Simulation summary

At the DFT (PBE) level, NaCuCl2 (space group P4/mmm, No. 123) (remark: without LO-TO splitting) shows a highest phonon wavenumber at q = 0 (without LO–TO splitting) of 260 cm⁻¹.

According to r2SCAN meta-GGA, Zn5SSe2Te2 (space group Imm2, No. 44) (uniaxial strain ∥ [100]: -0.8%) has a largest Te–ligand distance in the first coordination shell of 2.604 Å and a mean transverse normal strain of 0.225 %.

According to HSE06 hybrid DFT, PbHg2ZnTe4 (space group Pmm2) (+0.5% biaxial strain in the (001) plane) has a computed minimum direct band gap of 1.244 eV.

According to PET-OMat-S (machine-learned potential), Ga2AlPSb2 (space group P3m1, No. 156) has a bulk modulus K of 52 GPa.

At the DFT-LDA level, BaCu3O4 (space group Cmmm, No. 65) shows a density of states N(E) averaged over approximately EF ± 0.2 eV of 0.371 states/eV per atom.

According to DFT (PBEsol), Au10CdSn (space group C2) (+1.5% biaxial strain in the (001) plane, other dimensions held) has a mean nearest-neighbor separation of 2.861 Å, a shortest Cd–X distance (X in the first shell) of 2.857 Å and a largest Cd–ligand distance in the first coordination shell of 2.993 Å.

At the rev-vdW-DF2 level, germanium monosulfide (space group P63mc, No. 186) shows an energy per atom referenced to the Cmcm structure of 164.8 meV/atom.

At the DFT (PBEsol) level, HfZrTi2O8 (space group I-4m2, No. 119) shows a volume of 12 Å³/atom.